First-principles data

DFT (r2SCAN) gives Mn2SeSO8 (Amm2) (+2% biaxial strain in the (001) plane) a m$_{e}$* of 0.54 m₀.
DFT (r2SCAN) predicts that ScInN2 (P4/mmm) has a m$_{e}$* of 0.13 m₀.
DFT (PBEsol) predicts that Zn$_{2}$SeTe (Pm) has a m$_{e}$* of 0.09 m₀.
DFT (PBEsol) predicts that GeSi$_{7}$ (R3m) ((0001) plane strained biaxially by -2.25%, remaining dimensions unchanged) (remark: doubtful: the gap is so narrow that the bands may be inverted) has a m$_{e}$* of 0.26 m₀.
DFT (PBE) predicts that Hf$_{2}$CdMgO$_{6}$ (R3) has a m$_{e}$* of 0.45 m₀.
rVV10 gives SnSi$_{6}$Ge$_{7}$ (R3) ((0001)-plane biaxial strain: +1.6%) (remark: doubtful: the gap is so narrow that the bands may be inverted) a m$_{e}$* of 0.13 m₀.
optB88-vdW gives WMo3S8 (P-6m2) (+1.5% uniaxial strain along [11-20]) (remark: doubtful) a m$_{e}$* of 0.62 m₀.
DFT (PBE) gives TiHfPbSrO$_{6}$ (Pmm2) (remark: doubtful) a m$_{e}$* of 0.80 m₀.
DFT (LDA) gives Sn$_{3}$SiC$_{4}$ (P$\bar{4}$3m) a m$_{e}$* of 0.47 m₀.
DFT (LDA) predicts that orthorhombic magnesium germanium nitride (Pna2$_{1}$) ((001)-plane biaxial strain: -2%) has a m$_{e}$* of 0.27 m₀.
rev-vdW-DF2 predicts that manganese phosphorus triselenide (R$\bar{3}$) ([11$\bar{2}$0]–[1$\bar{1}$00] shear strain: +3%) (remark: doubtful) has a m$_{e}$* of 2.05 m₀.
DFT (LDA) gives S$_{2}$SiO$_{6}$ (P2$_{1}$/c) (remark: doubtful) a m$_{e}$* of 2.06 m₀.